Calculated properties

* gaseous i-C3F7I, name: heptafluoro-2-iodopropane: binary-encounter-Bethe (BEB) theory on G0W0 levels//ωB97X-D3(BJ) (remark: not checked against measurements) total electron impact ionisation cross-section at 100 eV 16.7 Å², total electron impact ionisation cross-section at 200 eV 14.7 Å², total electron impact ionisation cross-section at 500 eV 9.51 Å², total electron impact ionisation cross-section at 1000 eV 6.01 Å²
* diamond (carbon), substitutional Ni impurity (Ni(C)), charge -1, spin 3/2, about Td symmetry, nucleus: C with 4 C at 1.54 to 1.55 Å, 2.95 Å from the atom with the most spin, mean of 12 alike: HSE06 ¹³C isotropic hyperfine parameter a_iso 2.25 MHz, ¹³C anisotropic hyperfine parameter b (A∥ = a + 2b) 0.46 MHz, Voronoi spin population of the atom 0.010 electrons, s-projected spin magnetization within the atom's PAW sphere 0.001 electrons, local p-channel spin population (PAW-sphere projection) 0.006 electrons
* monoclinic zirconia [P21/c], Te substituting for O (Te(O)), charge +1, spin 1/2, on the O site with 3 Zr at a mean 2.09 Å, about C1 symmetry, nucleus: O with 3 Zr at 2.11 to 2.37 Å and 1 Te at 2.40 Å, 2.4 Å from the atom with the most spin: HSE06 (remark: this charge is never the stable one) local p-channel spin population (PAW-sphere projection) 0.132 electrons
* amorphous In-Ga oxide (In:Ga = 1:5), Ga atom (neighbours O at 1.82, 1.87 and 1.87 Å; H at 1.53 Å; nearest metal Ga at 3.13 Å; 1.53 Å from the defect) at interstitial H (charge -1; as H on metal; nearest metals Ga at 1.5 Å, In at 2.2 Å, Ga at 2.7 Å, Ga at 3.1 Å and Ga at 3.2 Å): LAK on r2SCAN geometries (remark: such values missed their lab check; a learned potential made the glass; usually not the lowest form at this charge; the sign means little, as η is near 1) ⁷¹Ga quadrupole coupling constant (C_Q) -20.2 MHz, EFG tensor asymmetry 0.93